## La at the Σ9 (221)[1-10] symmetric tilt grain boundary in bcc Mo, most stable site, one solute atom per 0.89 nm²
DFT-r2SCAN results
minimum La-Mo distance from the solute: 2.91 Å
Bader charge of the La solute: 0.97 e
Voronoi atomic volume of segregated La: 21.2 Å³